Simulation summary

## gaseous Ru(hfac)2(CO)2, 10 Pa in 100 Pa of N2, hfac: hexafluoroacetylacetonate
unimolecular rate theory on ωB97M(2)//PBE0-D3(BJ) results
remark: the same calculation in ωB97M-V missed its lab check on main-group rates
log10 of an upper bound on the total one-step unimolecular decomposition rate in s⁻¹ (100 °C): -7.2
log10 of an upper bound on the total one-step unimolecular decomposition rate in s⁻¹ (200 °C): -1.9
log10 of an upper bound on the total one-step unimolecular decomposition rate in s⁻¹ (300 °C): 1.6
log10 of an upper bound on the total one-step unimolecular decomposition rate in s⁻¹ (400 °C): 4.0
temperature at which an upper bound on the total one-step unimolecular decomposition rate reaches 0.01 s⁻¹: 200 °C

## gaseous SiBr4, 10 Pa in 100 Pa of N2
unimolecular rate theory on r2SCAN-D4//PBE0-D3(BJ) results
remark: the same calculation in ωB97M-V missed its lab check on main-group rates
log10 of an upper bound on the total one-step unimolecular decomposition rate in s⁻¹ (100 °C): -32.0
log10 of an upper bound on the total one-step unimolecular decomposition rate in s⁻¹ (200 °C): -22.1
log10 of an upper bound on the total one-step unimolecular decomposition rate in s⁻¹ (300 °C): -15.8
log10 of an upper bound on the total one-step unimolecular decomposition rate in s⁻¹ (400 °C): -11.4

## gaseous CH3NC(CH3)NCH2, p = 10 Pa, p(N2) = 100 Pa
unimolecular rate theory on ωB97M(2)//PBE0-D3(BJ) results
remark: the same calculation in ωB97M-V missed its lab check on main-group rates; faster routes may be missing
log10 of an upper bound on the total one-step unimolecular decomposition rate in s⁻¹ (100 °C): -24.9
log10 of an upper bound on the total one-step unimolecular decomposition rate in s⁻¹ (200 °C): -15.5
log10 of an upper bound on the total one-step unimolecular decomposition rate in s⁻¹ (300 °C): -9.4
log10 of an upper bound on the total one-step unimolecular decomposition rate in s⁻¹ (400 °C): -5.1
temperature at which an upper bound on the total one-step unimolecular decomposition rate reaches 0.01 s⁻¹: 500 °C

## gaseous CoF2, p = 10 Pa, p(N2) = 100 Pa
unimolecular rate theory on ωB97M(2)//PBE0-D3(BJ) results
remark: the same calculation in ωB97M-V missed its lab check on main-group rates
log10 of an upper bound on the total one-step unimolecular decomposition rate in s⁻¹ (100 °C): -60.3
log10 of an upper bound on the total one-step unimolecular decomposition rate in s⁻¹ (200 °C): -45.2
log10 of an upper bound on the total one-step unimolecular decomposition rate in s⁻¹ (300 °C): -35.5
log10 of an upper bound on the total one-step unimolecular decomposition rate in s⁻¹ (400 °C): -28.6

## gaseous CH2NH, p = 10 Pa, p(N2) = 100 Pa
unimolecular rate theory on CCSD(T)//PBE0-D3(BJ) results
remark: the same calculation in ωB97M-V missed its lab check on main-group rates
log10 of an upper bound on the total one-step unimolecular decomposition rate in s⁻¹ (100 °C): -38.1
log10 of an upper bound on the total one-step unimolecular decomposition rate in s⁻¹ (200 °C): -27.4
log10 of an upper bound on the total one-step unimolecular decomposition rate in s⁻¹ (300 °C): -20.5
log10 of an upper bound on the total one-step unimolecular decomposition rate in s⁻¹ (400 °C): -15.6

## gaseous Al(CH3)Br2, 10 Pa in 100 Pa of N2
unimolecular rate theory on CCSD(T)//PBE0-D3(BJ) results
remark: the same calculation in ωB97M-V missed its lab check on main-group rates
log10 of an upper bound on the total one-step unimolecular decomposition rate in s⁻¹ (100 °C): -29.8
log10 of an upper bound on the total one-step unimolecular decomposition rate in s⁻¹ (200 °C): -19.8
log10 of an upper bound on the total one-step unimolecular decomposition rate in s⁻¹ (300 °C): -13.5
log10 of an upper bound on the total one-step unimolecular decomposition rate in s⁻¹ (400 °C): -9.3
temperature at which an upper bound on the total one-step unimolecular decomposition rate reaches 0.01 s⁻¹: 710 °C

## gaseous CH2CHCHCCCH2, p = 10 Pa, p(N2) = 100 Pa
unimolecular rate theory on PBE0-D3(BJ) results
remark: the same calculation in ωB97M-V missed its lab check on main-group rates; faster routes may be missing
log10 of an upper bound on the total one-step unimolecular decomposition rate in s⁻¹ (100 °C): -32.2
log10 of an upper bound on the total one-step unimolecular decomposition rate in s⁻¹ (200 °C): -21.7
log10 of an upper bound on the total one-step unimolecular decomposition rate in s⁻¹ (300 °C): -14.9
log10 of an upper bound on the total one-step unimolecular decomposition rate in s⁻¹ (400 °C): -10.1
temperature at which an upper bound on the total one-step unimolecular decomposition rate reaches 0.01 s⁻¹: 675 °C

## gaseous NbF3, p = 10 Pa, p(N2) = 100 Pa
unimolecular rate theory on ωB97M(2)//PBE0-D3(BJ) results
remark: the same calculation in ωB97M-V missed its lab check on main-group rates; a ground state's spin is unsure
log10 of an upper bound on the total one-step unimolecular decomposition rate in s⁻¹ (100 °C): -61.7
log10 of an upper bound on the total one-step unimolecular decomposition rate in s⁻¹ (200 °C): -45.9
log10 of an upper bound on the total one-step unimolecular decomposition rate in s⁻¹ (300 °C): -35.6
log10 of an upper bound on the total one-step unimolecular decomposition rate in s⁻¹ (400 °C): -28.5

## gaseous MoH2Cp2, p = 10 Pa, p(N2) = 100 Pa
unimolecular rate theory on ωB97M(2)//PBE0-D3(BJ) results
remark: the same calculation in ωB97M-V missed its lab check on main-group rates; the fastest channel needs a change of spin, so may be far slower
log10 of an upper bound on the total one-step unimolecular decomposition rate in s⁻¹ (100 °C): -9.2
log10 of an upper bound on the total one-step unimolecular decomposition rate in s⁻¹ (200 °C): -4.0
log10 of an upper bound on the total one-step unimolecular decomposition rate in s⁻¹ (300 °C): -0.6
log10 of an upper bound on the total one-step unimolecular decomposition rate in s⁻¹ (400 °C): 1.8
temperature at which an upper bound on the total one-step unimolecular decomposition rate reaches 0.01 s⁻¹: 255 °C

## gaseous RhH(PF3)4, p = 10 Pa, p(N2) = 100 Pa
unimolecular rate theory on CCSD(T)//PBE0-D3(BJ) results
remark: the same calculation in ωB97M-V missed its lab check on main-group rates
log10 of an upper bound on the total one-step unimolecular decomposition rate in s⁻¹ (100 °C): 2.2
log10 of an upper bound on the total one-step unimolecular decomposition rate in s⁻¹ (200 °C): 5.7
log10 of an upper bound on the total one-step unimolecular decomposition rate in s⁻¹ (300 °C): 6.6
log10 of an upper bound on the total one-step unimolecular decomposition rate in s⁻¹ (400 °C): 6.7
temperature at which an upper bound on the total one-step unimolecular decomposition rate reaches 0.01 s⁻¹: 30 °C

## gaseous Mo(CH2CHCH2)Cp(CO)2, p = 10 Pa, p(N2) = 100 Pa
unimolecular rate theory on PBE0-D3(BJ) results
remark: the same calculation in ωB97M-V missed its lab check on main-group rates; a ground state's spin is unsure
log10 of an upper bound on the total one-step unimolecular decomposition rate in s⁻¹ (100 °C): -12.5
log10 of an upper bound on the total one-step unimolecular decomposition rate in s⁻¹ (200 °C): -6.0
log10 of an upper bound on the total one-step unimolecular decomposition rate in s⁻¹ (300 °C): -1.7
log10 of an upper bound on the total one-step unimolecular decomposition rate in s⁻¹ (400 °C): 1.3
temperature at which an upper bound on the total one-step unimolecular decomposition rate reaches 0.01 s⁻¹: 290 °C

## gaseous CF2O, p = 10 Pa, p(N2) = 100 Pa
unimolecular rate theory on ωB97M(2)//PBE0-D3(BJ) results
remark: the same calculation in ωB97M-V missed its lab check on main-group rates
log10 of an upper bound on the total one-step unimolecular decomposition rate in s⁻¹ (100 °C): -57.2
log10 of an upper bound on the total one-step unimolecular decomposition rate in s⁻¹ (200 °C): -42.5
log10 of an upper bound on the total one-step unimolecular decomposition rate in s⁻¹ (300 °C): -33.0
log10 of an upper bound on the total one-step unimolecular decomposition rate in s⁻¹ (400 °C): -26.3

## gaseous Cu(acac)2, 10 Pa in 100 Pa of N2, acac: acetylacetonate
unimolecular rate theory on ωB97M-V//PBE0-D3(BJ) results
remark: this method missed its lab check on main-group rates
log10 of an upper bound on the total one-step unimolecular decomposition rate in s⁻¹ (100 °C): -18.4
log10 of an upper bound on the total one-step unimolecular decomposition rate in s⁻¹ (200 °C): -11.2
log10 of an upper bound on the total one-step unimolecular decomposition rate in s⁻¹ (300 °C): -6.0
log10 of an upper bound on the total one-step unimolecular decomposition rate in s⁻¹ (400 °C): -2.1
temperature at which an upper bound on the total one-step unimolecular decomposition rate reaches 0.01 s⁻¹: 405 °C

## gaseous TaI4, p = 10 Pa, p(N2) = 100 Pa
unimolecular rate theory on ωB97M-V//PBE0-D3(BJ) results
remark: this method missed its lab check on main-group rates
log10 of an upper bound on the total one-step unimolecular decomposition rate in s⁻¹ (100 °C): -22.1
log10 of an upper bound on the total one-step unimolecular decomposition rate in s⁻¹ (200 °C): -14.4
log10 of an upper bound on the total one-step unimolecular decomposition rate in s⁻¹ (300 °C): -9.5
log10 of an upper bound on the total one-step unimolecular decomposition rate in s⁻¹ (400 °C): -6.2
temperature at which an upper bound on the total one-step unimolecular decomposition rate reaches 0.01 s⁻¹: 605 °C

## gaseous CH2CCHCCH, p = 10 Pa, p(N2) = 100 Pa
unimolecular rate theory on ωB97M(2)//PBE0-D3(BJ) results
remark: the same calculation in ωB97M-V missed its lab check on main-group rates; faster routes may be missing
log10 of an upper bound on the total one-step unimolecular decomposition rate in s⁻¹ (100 °C): -32.5
log10 of an upper bound on the total one-step unimolecular decomposition rate in s⁻¹ (200 °C): -22.0
log10 of an upper bound on the total one-step unimolecular decomposition rate in s⁻¹ (300 °C): -15.2
log10 of an upper bound on the total one-step unimolecular decomposition rate in s⁻¹ (400 °C): -10.4
temperature at which an upper bound on the total one-step unimolecular decomposition rate reaches 0.01 s⁻¹: 695 °C

## gaseous cyclo[C(C(CH3)2)CHCHC(CH2)CHCH], p = 10 Pa, p(N2) = 100 Pa
unimolecular rate theory on ωB97M(2)//PBE0-D3(BJ) results
remark: the same calculation in ωB97M-V missed its lab check on main-group rates; faster routes may be missing
log10 of an upper bound on the total one-step unimolecular decomposition rate in s⁻¹ (100 °C): -22.9
log10 of an upper bound on the total one-step unimolecular decomposition rate in s⁻¹ (200 °C): -14.5
log10 of an upper bound on the total one-step unimolecular decomposition rate in s⁻¹ (300 °C): -8.9
log10 of an upper bound on the total one-step unimolecular decomposition rate in s⁻¹ (400 °C): -5.0
temperature at which an upper bound on the total one-step unimolecular decomposition rate reaches 0.01 s⁻¹: 505 °C

## gaseous IrO3, 10 Pa in 100 Pa of N2
unimolecular rate theory on ωB97M(2)//PBE0-D3(BJ) results
remark: the same calculation in ωB97M-V missed its lab check on main-group rates
log10 of an upper bound on the total one-step unimolecular decomposition rate in s⁻¹ (100 °C): -43.2
log10 of an upper bound on the total one-step unimolecular decomposition rate in s⁻¹ (200 °C): -31.5
log10 of an upper bound on the total one-step unimolecular decomposition rate in s⁻¹ (300 °C): -23.9
log10 of an upper bound on the total one-step unimolecular decomposition rate in s⁻¹ (400 °C): -18.6

## gaseous vtms, 10 Pa in 100 Pa of N2, vtms: vinyltrimethylsilane, SiC5H12
unimolecular rate theory on ωB97M(2)//PBE0-D3(BJ) results
remark: the same calculation in ωB97M-V missed its lab check on main-group rates; faster routes may be missing
log10 of an upper bound on the total one-step unimolecular decomposition rate in s⁻¹ (100 °C): -35.1
log10 of an upper bound on the total one-step unimolecular decomposition rate in s⁻¹ (200 °C): -23.7
log10 of an upper bound on the total one-step unimolecular decomposition rate in s⁻¹ (300 °C): -16.3
log10 of an upper bound on the total one-step unimolecular decomposition rate in s⁻¹ (400 °C): -11.1
temperature at which an upper bound on the total one-step unimolecular decomposition rate reaches 0.01 s⁻¹: 695 °C

## gaseous CH3CHNH, p = 10 Pa, p(N2) = 100 Pa
unimolecular rate theory on PBE0-D3(BJ) results
remark: the same calculation in ωB97M-V missed its lab check on main-group rates; faster routes may be missing
log10 of an upper bound on the total one-step unimolecular decomposition rate in s⁻¹ (100 °C): -33.9
log10 of an upper bound on the total one-step unimolecular decomposition rate in s⁻¹ (200 °C): -23.2
log10 of an upper bound on the total one-step unimolecular decomposition rate in s⁻¹ (300 °C): -16.2
log10 of an upper bound on the total one-step unimolecular decomposition rate in s⁻¹ (400 °C): -11.4
temperature at which an upper bound on the total one-step unimolecular decomposition rate reaches 0.01 s⁻¹: 765 °C

## gaseous RhF6, p = 10 Pa, p(N2) = 100 Pa
unimolecular rate theory on r2SCAN-D4//PBE0-D3(BJ) results
remark: the same calculation in ωB97M-V missed its lab check on main-group rates; faster routes may be missing
log10 of an upper bound on the total one-step unimolecular decomposition rate in s⁻¹ (100 °C): -19.0
log10 of an upper bound on the total one-step unimolecular decomposition rate in s⁻¹ (200 °C): -11.2
log10 of an upper bound on the total one-step unimolecular decomposition rate in s⁻¹ (300 °C): -6.3
log10 of an upper bound on the total one-step unimolecular decomposition rate in s⁻¹ (400 °C): -3.1
temperature at which an upper bound on the total one-step unimolecular decomposition rate reaches 0.01 s⁻¹: 445 °C

## gaseous NbCl5, p = 10 Pa, p(N2) = 100 Pa
unimolecular rate theory on ωB97M-V//PBE0-D3(BJ) results
remark: this method missed its lab check on main-group rates
log10 of an upper bound on the total one-step unimolecular decomposition rate in s⁻¹ (100 °C): -19.7
log10 of an upper bound on the total one-step unimolecular decomposition rate in s⁻¹ (200 °C): -12.0
log10 of an upper bound on the total one-step unimolecular decomposition rate in s⁻¹ (300 °C): -7.1
log10 of an upper bound on the total one-step unimolecular decomposition rate in s⁻¹ (400 °C): -3.9
temperature at which an upper bound on the total one-step unimolecular decomposition rate reaches 0.01 s⁻¹: 485 °C

## gaseous MoCp2Cl2, 10 Pa in 100 Pa of N2
unimolecular rate theory on ωB97M-V//PBE0-D3(BJ) results
remark: this method missed its lab check on main-group rates; the fastest channel needs a change of spin, so may be far slower; unsure, as CCSD(T) disagrees
log10 of an upper bound on the total one-step unimolecular decomposition rate in s⁻¹ (100 °C): -12.8
log10 of an upper bound on the total one-step unimolecular decomposition rate in s⁻¹ (200 °C): -5.4
log10 of an upper bound on the total one-step unimolecular decomposition rate in s⁻¹ (300 °C): -0.6
log10 of an upper bound on the total one-step unimolecular decomposition rate in s⁻¹ (400 °C): 2.7
temperature at which an upper bound on the total one-step unimolecular decomposition rate reaches 0.01 s⁻¹: 265 °C

## gaseous SiBr2I2, p = 10 Pa, p(N2) = 100 Pa
unimolecular rate theory on r2SCAN-D4//PBE0-D3(BJ) results
remark: the same calculation in ωB97M-V missed its lab check on main-group rates
log10 of an upper bound on the total one-step unimolecular decomposition rate in s⁻¹ (100 °C): -20.3
log10 of an upper bound on the total one-step unimolecular decomposition rate in s⁻¹ (200 °C): -13.1
log10 of an upper bound on the total one-step unimolecular decomposition rate in s⁻¹ (300 °C): -8.5
log10 of an upper bound on the total one-step unimolecular decomposition rate in s⁻¹ (400 °C): -5.4
temperature at which an upper bound on the total one-step unimolecular decomposition rate reaches 0.01 s⁻¹: 565 °C

## gaseous AlH(CH3)F, p = 10 Pa, p(N2) = 100 Pa
unimolecular rate theory on r2SCAN-D4//PBE0-D3(BJ) results
remark: the same calculation in ωB97M-V missed its lab check on main-group rates
log10 of an upper bound on the total one-step unimolecular decomposition rate in s⁻¹ (100 °C): -27.9
log10 of an upper bound on the total one-step unimolecular decomposition rate in s⁻¹ (200 °C): -18.6
log10 of an upper bound on the total one-step unimolecular decomposition rate in s⁻¹ (300 °C): -12.6
log10 of an upper bound on the total one-step unimolecular decomposition rate in s⁻¹ (400 °C): -8.6
temperature at which an upper bound on the total one-step unimolecular decomposition rate reaches 0.01 s⁻¹: 680 °C

## gaseous Ni(CH2CHCH2)2, p = 10 Pa, p(N2) = 100 Pa
unimolecular rate theory on ωB97M(2)//PBE0-D3(BJ) results
remark: the same calculation in ωB97M-V missed its lab check on main-group rates; the fastest channel needs a change of spin, so may be far slower; far from the other functionals
log10 of an upper bound on the total one-step unimolecular decomposition rate in s⁻¹ (100 °C): -38.0
log10 of an upper bound on the total one-step unimolecular decomposition rate in s⁻¹ (200 °C): -25.7
log10 of an upper bound on the total one-step unimolecular decomposition rate in s⁻¹ (300 °C): -17.7
log10 of an upper bound on the total one-step unimolecular decomposition rate in s⁻¹ (400 °C): -12.1
temperature at which an upper bound on the total one-step unimolecular decomposition rate reaches 0.01 s⁻¹: 710 °C

## gaseous PtF5, p = 10 Pa, p(N2) = 100 Pa
unimolecular rate theory on r2SCAN-D4//PBE0-D3(BJ) results
remark: the same calculation in ωB97M-V missed its lab check on main-group rates; spin-orbit coupling is treated only roughly
log10 of an upper bound on the total one-step unimolecular decomposition rate in s⁻¹ (100 °C): -5.7
log10 of an upper bound on the total one-step unimolecular decomposition rate in s⁻¹ (200 °C): -1.8
log10 of an upper bound on the total one-step unimolecular decomposition rate in s⁻¹ (300 °C): 0.6
log10 of an upper bound on the total one-step unimolecular decomposition rate in s⁻¹ (400 °C): 2.2
temperature at which an upper bound on the total one-step unimolecular decomposition rate reaches 0.01 s⁻¹: 195 °C

## gaseous Ru(MeCp)2, p = 10 Pa, p(N2) = 100 Pa
unimolecular rate theory on PBE0-D3(BJ) results
remark: the same calculation in ωB97M-V missed its lab check on main-group rates
log10 of an upper bound on the total one-step unimolecular decomposition rate in s⁻¹ (100 °C): -35.1
log10 of an upper bound on the total one-step unimolecular decomposition rate in s⁻¹ (200 °C): -24.1
log10 of an upper bound on the total one-step unimolecular decomposition rate in s⁻¹ (300 °C): -16.9
log10 of an upper bound on the total one-step unimolecular decomposition rate in s⁻¹ (400 °C): -11.9
temperature at which an upper bound on the total one-step unimolecular decomposition rate reaches 0.01 s⁻¹: 745 °C

## gaseous CH3CCCCH, p = 10 Pa, p(N2) = 100 Pa
unimolecular rate theory on CCSD(T)//PBE0-D3(BJ) results
remark: the same calculation in ωB97M-V missed its lab check on main-group rates; faster routes may be missing
log10 of an upper bound on the total one-step unimolecular decomposition rate in s⁻¹ (100 °C): -35.1
log10 of an upper bound on the total one-step unimolecular decomposition rate in s⁻¹ (200 °C): -24.1
log10 of an upper bound on the total one-step unimolecular decomposition rate in s⁻¹ (300 °C): -16.8
log10 of an upper bound on the total one-step unimolecular decomposition rate in s⁻¹ (400 °C): -11.8
temperature at which an upper bound on the total one-step unimolecular decomposition rate reaches 0.01 s⁻¹: 740 °C

## gaseous CH3CH(CH3)CH3, p = 10 Pa, p(N2) = 100 Pa
unimolecular rate theory on CCSD(T)//PBE0-D3(BJ) results
remark: the same calculation in ωB97M-V missed its lab check on main-group rates; faster routes may be missing
log10 of an upper bound on the total one-step unimolecular decomposition rate in s⁻¹ (100 °C): -31.4
log10 of an upper bound on the total one-step unimolecular decomposition rate in s⁻¹ (200 °C): -20.6
log10 of an upper bound on the total one-step unimolecular decomposition rate in s⁻¹ (300 °C): -13.5
log10 of an upper bound on the total one-step unimolecular decomposition rate in s⁻¹ (400 °C): -8.6
temperature at which an upper bound on the total one-step unimolecular decomposition rate reaches 0.01 s⁻¹: 605 °C

## gaseous CH2CHI, p = 10 Pa, p(N2) = 100 Pa
unimolecular rate theory on ωB97M-V//PBE0-D3(BJ) results
remark: this method missed its lab check on main-group rates; faster routes may be missing
log10 of an upper bound on the total one-step unimolecular decomposition rate in s⁻¹ (100 °C): -21.9
log10 of an upper bound on the total one-step unimolecular decomposition rate in s⁻¹ (200 °C): -14.4
log10 of an upper bound on the total one-step unimolecular decomposition rate in s⁻¹ (300 °C): -9.6
log10 of an upper bound on the total one-step unimolecular decomposition rate in s⁻¹ (400 °C): -6.3
temperature at which an upper bound on the total one-step unimolecular decomposition rate reaches 0.01 s⁻¹: 600 °C

## gaseous MoO2F, p = 10 Pa, p(N2) = 100 Pa
unimolecular rate theory on ωB97M-V//PBE0-D3(BJ) results
remark: this method missed its lab check on main-group rates
log10 of an upper bound on the total one-step unimolecular decomposition rate in s⁻¹ (100 °C): -65.1
log10 of an upper bound on the total one-step unimolecular decomposition rate in s⁻¹ (200 °C): -48.5
log10 of an upper bound on the total one-step unimolecular decomposition rate in s⁻¹ (300 °C): -37.8
log10 of an upper bound on the total one-step unimolecular decomposition rate in s⁻¹ (400 °C): -30.4

## gaseous Rh(C2H4)2Cp, p = 10 Pa, p(N2) = 100 Pa
unimolecular rate theory on r2SCAN-D4//PBE0-D3(BJ) results
remark: the same calculation in ωB97M-V missed its lab check on main-group rates
log10 of an upper bound on the total one-step unimolecular decomposition rate in s⁻¹ (100 °C): -7.0
log10 of an upper bound on the total one-step unimolecular decomposition rate in s⁻¹ (200 °C): -1.7
log10 of an upper bound on the total one-step unimolecular decomposition rate in s⁻¹ (300 °C): 1.7
log10 of an upper bound on the total one-step unimolecular decomposition rate in s⁻¹ (400 °C): 4.1
temperature at which an upper bound on the total one-step unimolecular decomposition rate reaches 0.01 s⁻¹: 195 °C